Computed values

MACE-MPA-0 (machine-learned potential) predicts that Al2 As3 In1 (space group P3m1, trigonal) has a G_H of 27.52 GPa, an E_VRH of 72.63 GPa, a single-crystal elastic constant C11 of 113.3 GPa, a single-crystal elastic constant C12 of 48.08 GPa, a single-crystal elastic constant C13 of 39.16 GPa and a single-crystal elastic constant C33 of 125.2 GPa.

DFT-PBE gives CdS2 (space group Pa-3) (on the lattice of ZnS2) a G_H of 30.97 GPa, an E_VRH of 86.43 GPa, a single-crystal elastic constant C11 of 197.7 GPa, a single-crystal elastic constant C12 of 107.9 GPa and a single-crystal elastic constant C44 of 24.06 GPa.

Stillinger-Weber (force field) gives Hg2 S1 Se1 (space group P6₃mc, hexagonal) a G_H of 21.30 GPa, an E_VRH of 57.09 GPa, a single-crystal elastic constant C11 of 89.75 GPa, a single-crystal elastic constant C12 of 46.87 GPa, a single-crystal elastic constant C13 of 42.13 GPa and a single-crystal elastic constant C33 of 93.58 GPa.

PET-OMAD-S (machine-learned potential) predicts that C2 Nb1 Si1 (space group Pm, monoclinic) has a G_H of 82.63 GPa, an E_VRH of 214.7 GPa, a ν_H of 0.299, a speed of sound (longitudinal, polycrystalline) of 7.545 km/s, a shear sound speed (polycrystalline) of 4.039 km/s and a Debye temperature from elastic constants of 588.5 K.

DFT (LDA) gives O3-NaCoO₂ (space group R3̄m, rhombohedral) a G_H of 101.8 GPa, an E_VRH of 254.2 GPa, a single-crystal elastic constant C11 of 367.6 GPa, a single-crystal elastic constant C12 of 106.6 GPa and a single-crystal elastic constant C13 of 89.99 GPa.

MACE-MPA-0 (machine-learned potential) predicts that Ge1 Si1 Ti4 (space group P6̄m2, hexagonal) has a G_H of 72.40 GPa, an E_VRH of 188.7 GPa, a single-crystal elastic constant C11 of 276.7 GPa, a single-crystal elastic constant C12 of 161.6 GPa, a single-crystal elastic constant C13 of 72.83 GPa and a single-crystal elastic constant C33 of 282.4 GPa.

r²SCAN+D3(BJ) gives chalcopyrite LiInS₂ a G_H of 17.63 GPa, an E_VRH of 46.48 GPa, a single-crystal elastic constant C11 of 53.03 GPa, a single-crystal elastic constant C12 of 33.56 GPa and a single-crystal elastic constant C13 of 38.25 GPa.

DFT-PBEsol predicts that Ge1 O2 S2 Si1 (space group C2, monoclinic) has a G_H of 21.35 GPa and an E_VRH of 52.48 GPa.

SevenNet-l3i5 (machine-learned potential) gives Hg4 Se3 Te1 (space group P3m1, trigonal) (using the Cd₄Se₃Te cell parameters) a G_H of 9.05 GPa, an E_VRH of 25.43 GPa, a single-crystal elastic constant C11 of 56.76 GPa, a single-crystal elastic constant C12 of 41.86 GPa, a single-crystal elastic constant C13 of 33.57 GPa and a single-crystal elastic constant C33 of 66.37 GPa.

PET-OMat-S (machine-learned potential) gives Al3 B1 N4 (space group P4̄3m, cubic) a G_H of 164.2 GPa, an E_VRH of 394.0 GPa, a single-crystal elastic constant C11 of 368.0 GPa, a single-crystal elastic constant C12 of 143.8 GPa and a single-crystal elastic constant C44 of 212.2 GPa.

WC predicts that Al2 Ga1 In1 Se6 (space group R3, rhombohedral) has a G_H of 31.10 GPa, an E_VRH of 81.34 GPa, a single-crystal elastic constant C11 of 120.0 GPa, a single-crystal elastic constant C12 of 56.19 GPa, a single-crystal elastic constant C13 of 41.46 GPa and a single-crystal elastic constant C33 of 117.2 GPa.

DFT-PBE gives As1 Ga2 In2 N3 (space group Pm, monoclinic) a G_H of 49.61 GPa, an E_VRH of 128.6 GPa, a ν_H of 0.296, a theoretical Vickers hardness (H_v, empirical model) of 7.492 GPa, a speed of sound (longitudinal, polycrystalline) of 5.288 km/s and a shear sound speed (polycrystalline) of 2.849 km/s.